DFT results

When rhombohedral In4Al3N4Sb3 (R3m) is calculated with DFT-r2SCAN, the density is 5.619 g/cm3, the average nearest-neighbour interatomic distance is 2.211 angstrom, the lattice constant a is 3.559 angstrom, the unit cell dimension c is 77.70 angstrom and the avg. NN distance at the N site (4 neighbors) is 2.131 angstrom. When orthorhombic TiAlS3 (Pnma) is calculated with DFT-r2SCAN, the density is 3.320 g/cm3, the average nearest-neighbour interatomic distance is 2.387 angstrom, the lattice constant a is 6.318 angstrom, the cell parameter along the b axis is 9.093 angstrom, the unit cell dimension c is 5.955 angstrom and the avg. NN distance at the S site (4 neighbors) is 2.472 angstrom. We ran r²SCAN+rVV10 on tetragonal GeO (germanous oxide) (I4/m) and found that its density is 4.386 g/cm3, its average nearest-neighbour interatomic distance is 1.935 angstrom, its lattice constant a is 9.564 angstrom, its unit cell dimension c is 2.935 angstrom and its avg. NN distance at the Ge site (3 neighbors) is 1.940 angstrom. We ran DFT-r2SCAN on CuMoF6 (P63/mmc) and found that its density is 3.986 g/cm3, its average nearest-neighbour interatomic distance is 2.012 angstrom, its lattice constant a is 5.165 angstrom, its unit cell dimension c is 9.862 angstrom and its avg. NN distance at the Cu site (12 neighbors) is 2.899 angstrom. When tetragonal LaPtAuCd2 (P4/nmm) is calculated with DFT-PBEsol, the density is 11.37 g/cm3, the average nearest-neighbour interatomic distance is 2.818 angstrom, the lattice constant a is 4.100 angstrom, the unit cell dimension c is 13.13 angstrom and the average distance from the Cd site to the atoms in its nearest-neighbour shell is 2.804 angstrom. When A15 Nb3Sn (Pm-3n) (-3% biaxial strain in the (110) plane) is calculated with DFT-r2SCAN, the density is 9.076 g/cm3, the average nearest-neighbour interatomic distance is 2.674 angstrom, the min. Nb–1NN distance is 2.572 angstrom, the d_max from Nb to its first coordination shell is 3.381 angstrom and the strain perpendicular to the (110) plane is 3.584 %. Experiment gives unstrained Nb3Sn (Cr3Si type, Pm-3n) a density of 8.95 g/cm³. We ran DFT-r2SCAN on orthorhombic Nb4W2Si3Ge (Immm) and found that its density is 9.601 g/cm3, its average nearest-neighbour interatomic distance is 2.521 angstrom, its lattice constant a is 7.094 angstrom, its cell parameter along the b axis is 9.343 angstrom and its unit cell dimension c is 9.354 angstrom. We ran DFT-r2SCAN on cubic Fe3CoN4 (P-43m) (+0.5% equibiaxial strain in (001)) and found that its density is 6.270 g/cm3, its average nearest-neighbour interatomic distance is 1.820 angstrom, its min. Fe–1NN distance is 1.815 angstrom, its d_max from Fe to its first coordination shell is 1.816 angstrom and its strain perpendicular to the (001) plane is -0.645 %. When InAsS2 (R-3m) is calculated with DFT-r2SCAN, the density is 4.498 g/cm3, the average nearest-neighbour interatomic distance is 2.504 angstrom, the lattice constant a is 3.696 angstrom, the unit cell dimension c is 23.77 angstrom and the avg. NN distance at the As site (2 neighbors) is 2.471 angstrom. We ran DFT-r2SCAN on rhombohedral Ga5As2Sb3 (R-3m) and found that its density is 6.595 g/cm3, its average nearest-neighbour interatomic distance is 2.732 angstrom, its lattice constant a is 3.884 angstrom, its unit cell dimension c is 49.94 angstrom and its avg. NN distance at the Ga site (6 neighbors) is 2.797 angstrom. When orthorhombic BiNbO4 (bismuth orthoniobate) (Cmcm) is calculated with DFT-r2SCAN, the density is 5.777 g/cm3, the average nearest-neighbour interatomic distance is 1.925 angstrom, the lattice constant a is 6.240 angstrom, the cell parameter along the b axis is 9.134 angstrom, the unit cell dimension c is 7.380 angstrom and the avg. NN distance at the Nb site (4 neighbors) is 1.856 angstrom. Experiment gives BiNbO4 (phase not stated) a density of 7.297 g/cm³ (from XRD lattice parameters). We ran DFT-PBEsol on cubic Rb2MgHgF6 (Fm-3m) and found that its density is 5.379 g/cm3, its average nearest-neighbour interatomic distance is 2.232 angstrom, its lattice constant a is 8.571 angstrom and its avg. NN distance at the Hg site (6 neighbors) is 2.291 angstrom. We ran DFT-r2SCAN on tetragonal Sr2Ti2P2OF2 (I4/mmm) and found that its density is 4.183 g/cm3, its average nearest-neighbour interatomic distance is 2.347 angstrom, its lattice constant a is 4.006 angstrom, its unit cell dimension c is 19.14 angstrom and its avg. NN distance at the P site (4 neighbors) is 2.624 angstrom. We ran DFT-PBEsol on monoclinic HfCrNb2C4 (C2/m) (ferromagnetic (010) sheets with alternating magnetization) and found that its density is 8.973 g/cm3 and its average nearest-neighbour interatomic distance is 2.164 angstrom. We ran DFT-r2SCAN on orthorhombic NbIr2Co (Ama2) and found that its density is 15.91 g/cm3, its average nearest-neighbour interatomic distance is 2.617 angstrom, its lattice constant a is 4.375 angstrom, its cell parameter along the b axis is 9.455 angstrom, its unit cell dimension c is 5.412 angstrom and its minimum pair distance r_min around Ir sites is 2.595 angstrom. When Sn5STe4 (C2/m) is calculated with DFT-r2SCAN, the density is 6.161 g/cm3, the average nearest-neighbour interatomic distance is 3.060 angstrom, the lattice constant a is 14.65 angstrom, the cell parameter along the b axis is 4.435 angstrom, the unit cell dimension c is 10.81 angstrom and the lattice angle β of the conventional cell is 119.4 °. We ran DFT-PBEsol on AgMnS2 (P63/mmc) and found that its density is 5.640 g/cm3, its average nearest-neighbour interatomic distance is 2.301 angstrom, its lattice constant a is 3.242 angstrom, its unit cell dimension c is 14.68 angstrom and its avg. NN distance at the Mn site (6 neighbors) is 2.277 angstrom. We ran DFT-r2SCAN on HfAuAg4 (F-43m) and found that its density is 12.41 g/cm3, its average nearest-neighbour interatomic distance is 2.826 angstrom, its lattice constant a is 7.559 angstrom and its avg. NN distance at the Ag site (6 neighbors) is 2.672 angstrom. We ran DFT-r2SCAN on tetragonal Ca3Hf2S7 (I4/mmm) and found that its density is 4.054 g/cm3, its average nearest-neighbour interatomic distance is 2.575 angstrom, its lattice constant a is 4.909 angstrom, its unit cell dimension c is 23.86 angstrom and its avg. NN distance at the S site (2 neighbors) is 2.502 angstrom. We ran r²SCAN+D3(BJ) on Cu2SnGeS6 (R3) and found that its density is 4.338 g/cm3, its average nearest-neighbour interatomic distance is 2.236 angstrom, its lattice constant a is 6.093 angstrom, its unit cell dimension c is 18.25 angstrom and its avg. NN distance at the Cu site (3 neighbors) is 2.175 angstrom. When Cr2Ir (Fd-3m) (+0.5% biaxial strain in the (001) plane) is calculated with DFT-r2SCAN, the density is 13.42 g/cm3, the average nearest-neighbour interatomic distance is 2.477 angstrom, the min. Ir–1NN distance is 2.742 angstrom, the d_max from Ir to its first coordination shell is 2.877 angstrom and the strain perpendicular to the (001) plane is -0.450 %. We ran DFT-r2SCAN on trigonal YTaN2 (P3m1) (P3m1-type order, 25% pairs of dissimilar atoms) and found that its density is 10.05 g/cm3, its average nearest-neighbour interatomic distance is 2.262 angstrom, its lattice constant a is 3.227 angstrom and its unit cell dimension c is 21.84 angstrom. When Mg7S5SeTe (R3m) is calculated with DFT-r2SCAN, the density is 2.603 g/cm3, the average nearest-neighbour interatomic distance is 2.477 angstrom, the lattice constant a is 4.117 angstrom, the unit cell dimension c is 70.02 angstrom and the avg. NN distance at the Mg site (4 neighbors) is 2.519 angstrom. When NbRu4Al (F-43m) is calculated with DFT-r2SCAN, the density is 9.605 g/cm3, the average nearest-neighbour interatomic distance is 2.655 angstrom, the lattice constant a is 7.130 angstrom and the avg. NN distance at the Ru site (6 neighbors) is 2.521 angstrom.